DFT results

Q: What does r2SCAN+rVV10 give for a shorted capacitor of wurtzite AlN (0001) between Ti-ended TiN(111) electrodes (8 cation planes thick, rock-salt TiN strained to fit the film, abrupt single-domain model, with 1/3 N removed for each outermost cation at its top interface, polarized away from the top interface) (remark: not checked against measurements; includes any change in the interface's reconstruction)?
A: The energy change from the stoichiometric interface (relative to N2 at 0 K, uncorrected) is 4.12 eV per N removed.